compound  system  method  remark  lowest segregation energy relative to the same kind of site in bulk CuAl2 (negative if bound) [eV]
P substituting for Al at the Σ5 (310)[001] symmetric tilt grain boundary in θ-CuAl2  solute concentration per unit boundary area: 1.1 nm⁻²  RPBE  not checked against measurements; may include another fault beside the boundary  -0.50